DFT results

InSeCl (P21/c), (100) surface by r2SCAN+rVV10 → surface energy per unit area 0.11 J m-2
Y2Mg3ONSe3Br (No. 11), (102) slab by r2SCAN+rVV10 (remark: may be polar) → surface energy per unit area 0.84 J m-2
Ni13Pd2 (No. 2), (1-10) slab by r2SCAN → surface energy per unit area 2.08 J m-2
Tl4BrCl3 (Im-3m), (411) surface by r2SCAN+rVV10 → surface energy per unit area 0.35 J m-2
MgNiP2S6 (No. 4), (130) slab by r2SCAN+rVV10 → surface energy per unit area 0.44 J m-2
K3HgInTeS3 (P21/c), (10-1) surface by r2SCAN → surface energy per unit area 0.20 J m-2
Hf4Ir2Pd2Sn2SbAs (No. 160), (10-11) slab by r2SCAN (remark: may be polar) → surface energy per unit area 1.91 J m-2
Ag2AlTe3 (Cc), (010) surface by r2SCAN → surface energy per unit area 0.23 J m-2